Simulation summary

With DFT (r2SCAN), we obtain for substitutional Be on the Ga site at a pure-edge threading dislocation (b = a) in hexagonal gallium(III) nitride (GaN) (#186) (Burgers vector 1/3⟨11-20⟩, line along [0001], glide plane (1-100), core structure: 8 ring, one defect per 10.4 Å of line) a shortest bond length of Be at the dislocation core in the -1 charge state of 1.59 Å, a net atomic charge of Be at the dislocation core from Löwdin population analysis, charge state -1 of 1.58 e, a distance of the lowest-energy site from the dislocation core centre, charge state -1 of 1.0 Å and an excess Voronoi volume of its most stable site in the clean dislocation core, for charge state -1 of 6.8 %.